monoclinic YCs₃I₆ in P2₁/c, #14 / PBE0 / formation energy: -1.7 eV/atom
triclinic Ti₅Cu₂O₁₁ in P1, #1 / r²SCAN+U / density: 3.86 g/cm³ / energy above competing phases: 67 meV/atom